First-principles data

crystal & symmetry & case & theory & remark & result \\
\hline
encounter complex in the gas-phase protolytic reaction of Si(CH$_{3}$)$_{4}$ with HI yielding SiI(CH$_{3}$)$_{3}$ and CH$_{4}$ & - & singlet spin state & PBE0-D3(BJ)//ωB97X-D3(BJ) & not checked against measurements & relative enthalpy ΔH at 298 K (isolated reactants taken as zero) -3.7 kJ mol⁻¹ \\
free-standing brookite TiO$_{2}$(111) slab with 4 cation layers & - & orientation given for a 9.2 × 5.4 × 5.1 Å bulk cell, each surface carrying 4 adsorbed HF per 74 Å² & r2SCAN+rVV10 & not checked against measurements & average bond length of 3-fold coordinated surface O 1.95 Å; average Bader charge of 3-fold coordinated surface O -1.17 e; mean cation–OH bond distance for 2-fold coordinated OH at the surface 1.99 Å; avg. OH Bader charge (at the surface, bound to 2 cations) -0.58 e; mean H$_{2}$O–cation bond distance for surface H$_{2}$O with 1 cation neighbour 2.10 Å; average q$_{Bader}$ of surface H$_{2}$O bound to 1 cation 0.06 e \\
a-Ga-Zn-O (cation ratio Ga:Zn = 1:2) & - & H atom (of a hydroxyl; nearest O at 0.990 and 1.73 Å; its O has Zn at 1.96 Å (which has 4 O), Zn at 2.02 Å (4 O), Zn at 2.27 Å (4 O)) at interstitial H (charge +1; as a hydroxyl; nearest metals Zn at 2.3 Å, Zn at 2.5 Å, Ga at 2.6 Å, Zn at 2.8 Å and Ga at 2.9 Å) & HSE06 on r2SCAN geometries & such values missed their lab check, which had only other elements; a learned potential made the glass; includes a lasting rearrangement of the glass & ²H quadrupole coupling constant C_Q 0.221 MHz; η$_{Q}$ 0.01 \\
Mo_Al near the a-Al$_{2}$O$_{3}$/monolayer MoS$_{2}$ interface & - & at a depth of 5.0 Å in amorphous Al$_{2}$O$_{3}$ from interface 1, 4-fold coordinated by O & TASK & one site in one model; includes a wider rearrangement of the stack; not converged with the cell's size; the same calculation in HSE06 missed its lab check & effective electron correlation energy, U_eff, of the defect in charge state +2 1.16 eV \\
cubic IrAl & Pm$\bar{3}$m & Os atom occupying an Ir lattice site (Os$_{\mathrm{Ir}}$) & optB86b-vdW on r2SCAN geometries & not checked against measurements & solution energy of Os relative to bulk Os and bulk Ir 0.40 eV \\
interstitial Si near the interface of SiO2 on Si(001) (model 3) & - & 1.0 Å into the amorphous SiO2 from interface 1, bonded to 3 O at charge +2, bonded to 1 H + 3 Si at charge 0, Fermi level at the VBM of Si, against Si & HISS & one site in one model; not checked against measurements & ΔH$_{f}$ (q = +2) 2.38 eV \\
single-layer WSe$_{2}$ & - & one impact of a neutral 25 eV Kr atom, normal-incidence trajectory aimed 0.1 Å off the highest W, 1.84 Å from one top-layer Se and 1.87 Å from another, slab at 0 K, depths from the highest host atom, positive downward & r2SCAN molecular dynamics & one trajectory, not a mean & r(projectile–nearest atom) at t = 78.8 fs 2.44 Å; r(projectile–nearest atom) at t = 114.7 fs 3.15 Å; r(projectile–nearest atom) at t = 141.5 fs 3.13 Å; r(projectile–nearest atom) at t = 164.7 fs 3.33 Å; r(projectile–nearest atom) at t = 186.3 fs 3.87 Å \\
the reaction Ti(CH3)Cl3* → Ti(CH2)Cl3* + H* on Al-terminated Al3Ti(110) precovered with 5.7 C2H5 per nm² & - & 1.4 nm² cell & harmonic transition-state theory on r2SCAN+rVV10//rev-vdW-DF2 & the same calculation in rev-vdW-DF2 missed its lab check on clean surfaces' barriers; the layer rearranges into a higher form than its reference, and a lower one may exist; a lower path may have been missed; may be too fast, as any rise to the separated fragments isn't counted & log₁₀ of the reaction probability per gas-surface collision at 300 °C, without blocking by the layer -17.0 \\
cubic Rh (rhodium) & Fm$\bar{3}$m & pair of Ti atoms, each substituting for Rh,, cell with 108 lattice sites, actual separation 3.78 Å, nominal site separation 3.81 Å, 4 mutual host neighbours & PBEsol on rescaled r2SCAN geometries & the same calculation in r2SCAN missed its lab check on indium's pairs in Cu and Ag; the interaction reaches far, so further shells and periodic images may matter & binding energy E$_{b}$ (positive values indicate an attractive interaction) -0.070 eV \\
inward diffusion of F at the Ru/Si-terminated CsCl-type RuSi(110) surface & - & 1.4 F atoms/nm², from its most stable site up to 2.15 Å deep to that 2.15 to 4.3 Å deep & RPBE + harmonic transition-state theory on rescaled rev-vdW-DF2 geometries and vibrations & not checked against measurements; the shallow and deep sites lie at nearly one depth; a host atom moved far off its site; metastable, as a structure with a displaced host atom lies lower; rough, as the saddle is mainly a motion of other atoms & log₁₀[k(200 °C)/s⁻¹] 12.3; log₁₀[k(300 °C)/s⁻¹] 12.4; log₁₀[k(400 °C)/s⁻¹] 12.4 \\
In_Hf near the a-HfO$_{2}$/a-InGaZn$_{4}$O$_{7}$ interface & - & at a depth of 0.6 Å in amorphous HfO$_{2}$ from interface 2, 7-fold coordinated by O & HSE & one site in one model; a metastable level; involves a charge at which the stack's own anions bond to each other; not converged with the cell's size; this method missed its lab check & ε(+1/0) − E$_{VBM}$, a-InGaZn$_{4}$O$_{7}$ 2.00 eV; (+1/0) charge transition level below the CBM of amorphous InGaZn$_{4}$O$_{7}$ 0.47 eV; ε(+1/0) − E$_{VBM}$, a-HfO$_{2}$ 2.00 eV; (+1/0) charge transition level below the CBM of amorphous HfO$_{2}$ 3.55 eV \\
aqueous dissociation ([Hf(HPO$_{4}$)(H$_{2}$O)$_{6}$]^2+ = [Hf(HPO$_{4}$)(OH)(H$_{2}$O)$_{4}$]^+ + H$_{2}$O + H^+) & - & ligand, in any protonation state: phosphate & ωB97M-V/SMD//B3LYP-D4 with 12 explicit outer waters & this method missed its lab check; the method's mean absolute error on like measurements is 1.6 log units & pKa (25 °C) 1.6; Δ$_{r}$G° at 25 °C 8.9 kJ mol⁻¹ \\
zinc-blende gallium arsenide & F$\bar{4}$3m & O atom occupying an As lattice site paired with a Sn atom occupying a Ga lattice site (O$_{\mathrm{As}}$–Sn$_{\mathrm{Ga}}$), charge 0, atom: O with 3 Ga at 2.00 Å, part of the defect & r2SCAN ΔSCF & such values missed their lab check; one k-point can split like atoms by about 0.3 eV & O 1s XPS chemical shift vs. O on the As site (q = +1) -0.57 eV; initial-state contribution to the O 1s core-level shift relative to substitutional O on the As site in charge state +1 -0.59 eV; final-state contribution to the O 1s core-level shift relative to O on the As site in charge state +1 0.02 eV \\
the reaction Al(N(CH3)2)2(EtCp)* → Al(N(CH3)2)(EtCp)* + N(CH3)2* on Al-terminated NiAl(100) & - & - & harmonic transition-state theory on optB88-vdW//rev-vdW-DF2 & the same calculation in rev-vdW-DF2 missed its lab check on barriers; an adsorbate's ring lies on the surface, and has nearly left its metal & log10(k$_{f}$/s⁻¹) at 200 °C 4.6; log10(k$_{f}$/s⁻¹) at 300 °C 6.1; log10(k$_{f}$/s⁻¹) at 400 °C 7.2; log10(k$_{rev}$/s⁻¹) at 300 °C, per site at unit coverages 3.6 \\
SiH$_{3}$Cl adsorbed on Si-terminated IrSi(011) (axes b < a < c) precovered with 5.1 F per nm² & - & simulation cell of 1.57 nm² in the surface plane & rev-vdW-DF2 & it may split as it lands & adsorbate net charge from Bader charge analysis 0.16 e; ΔΦ$_{ads}$ -0.42 eV; highest harmonic vibrational frequency of the adsorbate 2244 cm-1 \\
outward boron transport at the (100)-oriented copper surface & - & 1.7 B atoms/nm², from the most stable subsurface site within 2.15 Å of the surface to the most stable surface site & RPBE on rescaled rev-vdW-DF2 geometries & not checked against measurements; a host atom moved far off its site; metastable, as a structure with a displaced host atom lies lower & overall activation energy (no ZPE) 0.15 eV \\
3C-silicon carbide & - & Fe atom occupying a C lattice site (Fe$_{\mathrm{C}}$), q = +3, spin moment 3 μB, Fe relaxed off-site into an interstitial-vacancy-like configuration, defect density 1e20 cm⁻³, T = 300 K, RTA without phonon-carrier scattering & PBEsol (partly with r2SCAN force constants) + T-matrix and Boltzmann transport & the same calculation in r2SCAN missed its lab check on dopants that give free carriers; the defect's scattering is probably a little low; leaves out scattering by the defect's spin or reorientation; may not be converged in the phonon mesh; from a small supercell, whose images affect the defect strongly & phonon frequency at 50% cumulative lattice thermal conductivity 1.8 THz; phonon mean-free-path threshold below which 50% of heat conduction occurs 3200 nm \\
gas-phase dissociative electron attachment e⁻ + NbF4(NHtBu) → NbF4⁻ + NHtBu & - & - & r2SCAN-D4//ωB97X-D3(BJ) & not checked against measurements & thermochemical threshold E$_{th}$(0 K) 1.99 eV \\
α-Al2O3 & R-3c & interstitial Ir, charge 0, spin 1/2, about C1 symmetry, nucleus: Ir with 5 O at 2.01 to 2.48 Å and 1 Al at 2.18 Å, part of the defect and with the most spin & PBEsol on HSE06 geometries & transition-metal guests' couplings missed their lab check; this charge is never the stable one; much of the isotropic part may be the PAW potential's error; the PAW potential made test molecules' isotropic parts too large; the orbital term is left out, and may be large; the isotropic part lacks core polarization & ¹⁹³Ir isotropic hyperfine parameter a -125 MHz \\
H_i near Al$_{2}$O$_{3}$/In-terminated InAs(001) & - & 2.1 Å into the InAs from interface 2, the lower cation-terminated (001) face of InAs against Al2O3, bonded to 1 As at charge +1, bonded to 1 In at charge -1, Fermi level at the VBM of InAs, against H2 molecules & r²SCAN & one site in one model; includes a wider rearrangement of the stack; not converged with the cell's size; not checked against measurements & ΔH$_{f}$ (q = +1) 0.24 eV; ΔH$_{f}$ (q = -1) 1.52 eV \\
the reactant complex of the gas-phase abstraction Ta(CH3O)5 + NH2 → Ta(CH3O)4(HCHO) + NH3 & - & doublet & ωB97M-V//ωB97X-D3(BJ) & not checked against measurements & relative enthalpy ΔH at 298 K (isolated reactants taken as zero) -52.6 kJ mol⁻¹ \\
bare Ir(111) & - & band of the C-H stretch of CH bonded to two C, Ir and Ru (one mode per cell) at the reacting site after the step Ru(EtCp)2 → C14H17Ru* + H* (Ru(EtCp)2 dissociates at a C-H bond of an ethyl's CH3), 1.0 nm² cell & GGA-PBEsol & such values missed their lab check in r2SCAN+rVV10; the product may have lower forms & harmonic frequency 2351 cm-1 \\
periclase (magnesium oxide) & - & vanadium atom occupying a Mg lattice site, charge 0, spin 3/2, about Oh symmetry, nucleus: V with 6 O at 2.14 Å, part of the defect and with the most spin & HSE & not checked against measurements & ⁵¹V quadrupolar coupling constant 0.00 MHz \\
amorphous In-Zn oxide (In:Zn = 1:2) & - & O atom (bonded to 2 In and 2 Zn; to 2 In and 3 Zn without the defect; 3.41 Å from the defect) at an O vacancy holding two H (charge 0; as two H on metals; the missing O was bonded to 2 In and 2 Zn; nearest metals In at 2.1 Å, Zn at 2.2 Å, Zn at 2.4 Å, In at 2.8 Å and Zn at 3.0 Å) & r²SCAN & not checked against measurements; a learned potential made the glass; includes a lasting rearrangement of the glass; with the core hole its sign may differ & O 1s binding energy shift in the initial-state approximation, relative to the O mean in the pristine film -0.23 eV; O 1s binding energy shift in the initial-state approximation, relative to the same atom without the defect 0.12 eV \\